Simulation summary

non-crystalline Ga-Zn oxide of metal composition Ga:Zn = 2:1, O atom (bonded to 2 Ga and 1 Zn; 2.20 Å from the defect) at an O vacancy holding one H (charge +1; as H on metal; the missing O was bonded to 2 Ga and 1 Zn; nearest metals Ga at 1.9 Å, Zn at 2.0 Å, Ga at 2.5 Å, Ga at 2.5 Å and Zn at 3.5 Å) | LAK on r2SCAN geometries (remark: such values missed their lab check; a learned potential made the glass; includes a lasting rearrangement of the glass) | oxygen-17 quadrupolar coupling C_Q 4.44 MHz
non-crystalline In-Zn oxide of metal composition In:Zn = 1:5, O atom (bonded to 2 In and 2 Zn at 2.02 to 2.23 Å), defect-free, melt-quenched sample 4 | r2SCAN with semicore states (remark: such values missed their lab check; a learned potential made the glass) | oxygen-17 quadrupolar coupling C_Q 2.32 MHz
non-crystalline In-Ga oxide of metal composition In:Ga = 2:1, O atom (bonded to 4 In at 2.10 to 2.48 Å), defect-free, melt-quenched sample 5 | LAK on r2SCAN geometries (remark: such values missed their lab check; a learned potential made the glass) | oxygen-17 quadrupolar coupling C_Q 2.34 MHz
non-crystalline In-Ga oxide of metal composition In:Ga = 1:2, O atom (bonded to 2 In and 1 Ga at 1.90 to 2.10 Å), defect-free, melt-quenched sample 5 | LAK on r2SCAN geometries (remark: such values missed their lab check; a learned potential made the glass) | oxygen-17 quadrupolar coupling C_Q 2.06 MHz
non-crystalline In-Zn oxide of metal composition In:Zn = 5:1, O atom (bonded to 2 In and 1 Zn; to 3 In and 1 Zn without the defect; 3.49 Å from the defect) at an O vacancy (charge 0; the missing O was bonded to 3 In and 1 Zn; nearest metals In at 2.1 Å, Zn at 2.1 Å, In at 2.1 Å, In at 2.4 Å and In at 3.8 Å) | DFT (r2SCAN) (remark: such values missed their lab check; a learned potential made the glass; it may ionize in a larger cell) | oxygen-17 quadrupolar coupling C_Q 3.32 MHz | electric field gradient asymmetry parameter 0.10
amorphous In-Ga-Zn-O (In:Ga:Zn = 1:3:2), O atom (bonded to 2 Ga and 2 Zn at 1.83 to 2.24 Å), defect-free, melt-quenched sample 8 | LAK on r2SCAN geometries (remark: such values missed their lab check; a learned potential made the glass) | oxygen-17 quadrupolar coupling C_Q 2.59 MHz
non-crystalline Ga-Zn oxide of metal composition Ga:Zn = 1:1, O atom (bonded to 2 Ga and 1 Zn at 1.81 to 2.08 Å), defect-free, melt-quenched sample 5 | r2SCAN with semicore states (remark: such values missed their lab check; a learned potential made the glass) | oxygen-17 quadrupolar coupling C_Q 5.46 MHz
amorphous In-Ga-Zn-O (In:Ga:Zn = 5:1:6), O atom (bonded to 4 In; 3.51 Å from the defect) at an O vacancy holding two H (charge +2; as one H on metal and a hydroxyl; the missing O was bonded to 2 In and 1 Ga; nearest metals Ga at 1.8 Å, In at 2.3 Å, In at 2.4 Å, Zn at 3.4 Å and Zn at 3.7 Å) | DFT (r2SCAN) (remark: such values missed their lab check; a learned potential made the glass) | oxygen-17 quadrupolar coupling C_Q 2.89 MHz | electric field gradient asymmetry parameter 0.31
non-crystalline Ga-Zn oxide of metal composition Ga:Zn = 5:1, O atom (bonded to 3 Ga; 2.79 Å from the defect) at an O vacancy (charge 0; the missing O was bonded to 3 Ga and 1 Zn; nearest metals Ga at 1.4 Å, Ga at 1.8 Å, Zn at 2.6 Å, Ga at 2.8 Å and Ga at 3.5 Å) | DFT (r2SCAN) (remark: such values missed their lab check; a learned potential made the glass; includes a lasting rearrangement of the glass) | oxygen-17 quadrupolar coupling C_Q 6.17 MHz | electric field gradient asymmetry parameter 0.54
amorphous In-Ga-Zn-O (In:Ga:Zn = 2:1:3), O atom (bonded to 2 In, 1 Ga and 1 Zn; 3.85 Å from the defect) at an O vacancy (charge +2; the missing O was bonded to 2 Ga and 1 Zn; nearest metals Ga at 1.4 Å, Zn at 2.2 Å, Ga at 2.5 Å, Zn at 2.7 Å and Zn at 2.8 Å) | LAK on r2SCAN geometries (remark: such values missed their lab check; a learned potential made the glass; includes a lasting rearrangement of the glass) | oxygen-17 quadrupolar coupling C_Q -2.58 MHz
amorphous Ga₂O₃, O atom (bonded to 3 Ga; 2.81 Å from the defect) at an O vacancy with one H 3.0 Å away (charge -1; as H on metal; the missing O was bonded to 3 Ga; the metals nearest to the vacant site are Ga at 1.0 Å, Ga at 1.8 Å, Ga at 2.5 Å, Ga at 3.0 Å and Ga at 3.2 Å) | LAK on r2SCAN geometries (remark: such values missed their lab check; a learned potential made the glass; metals trap two of the electrons; includes a lasting rearrangement of the glass) | oxygen-17 quadrupolar coupling C_Q 6.69 MHz
amorphous InGaZnO4 of low density (5.53 g/cm³), O atom (bonded to 2 In, 1 Ga and 1 Zn; 2.89 Å from the defect) at interstitial H (charge +1; as a hydroxyl; nearest metals In at 2.5 Å, In at 2.6 Å, Ga at 2.9 Å, In at 3.2 Å and In at 3.5 Å) | DFT (r2SCAN) (remark: such values missed their lab check; a learned potential made the glass) | oxygen-17 quadrupolar coupling C_Q 0.92 MHz | electric field gradient asymmetry parameter 0.60
amorphous In-Ga-Zn-O (In:Ga:Zn = 5:1:3), O atom (neighbours Zn at 1.95 Å (which has 4 O), In at 2.10 Å (5 O), In at 2.20 Å (5 O), In at 2.37 Å (6 O); 1.8 Å from the defect) at an O vacancy (charge +2; the missing O was bonded to 2 In and 2 Zn; nearest metals Zn at 1.8 Å, Zn at 2.0 Å, In at 2.4 Å, In at 2.4 Å and Ga at 3.1 Å) | DFT (r2SCAN) (remark: such values missed their lab check; a learned potential made the glass; includes a lasting rearrangement of the glass; the sign means little, as η is near 1) | oxygen-17 quadrupolar coupling C_Q -1.44 MHz | electric field gradient asymmetry parameter 0.83
amorphous In-Ga-Zn-O (In:Ga:Zn = 1:3:6), O atom (bonded to 1 Ga and 2 Zn; 3.05 Å from the defect) at interstitial H (charge +1; as a hydroxyl; nearest metals Zn at 2.4 Å, Zn at 2.4 Å, Zn at 2.5 Å, Ga at 2.6 Å and Zn at 2.6 Å) | DFT (r2SCAN) (remark: such values missed their lab check; a learned potential made the glass) | oxygen-17 quadrupolar coupling C_Q 5.57 MHz | electric field gradient asymmetry parameter 0.45
amorphous In-Ga-Zn-O (In:Ga:Zn = 10:1:1), O atom (bonded to 3 In and 1 Zn at 2.10 to 2.20 Å), defect-free, melt-quenched sample 7 | LAK on r2SCAN geometries (remark: such values missed their lab check; a learned potential made the glass) | oxygen-17 quadrupolar coupling C_Q 3.10 MHz
amorphous In-Ga-Zn-O (In:Ga:Zn = 2:3:1), O atom (bonded to 3 In and 1 Zn at 1.96 to 2.20 Å), defect-free, melt-quenched sample 7 | r2SCAN with semicore states (remark: such values missed their lab check; a learned potential made the glass) | oxygen-17 quadrupolar coupling C_Q -2.44 MHz